ωB97X-D3(BJ) run on gaseous GaH3(NMe3)⁺, doublet, cation of: trihydrido(trimethylamine)gallium finished: largest H-Ga-N angle = 114 degrees